pentatitanium trisilicide (P6$_{3}$/mcm, no. 193), one excess Ti atom, on a Si site, having kicked out the Si atom; PBEsol + dilute-defect thermodynamics (remark: not checked against measurements); E$_{f}$,eff (low T, stoichiometric composition): 2.50 eV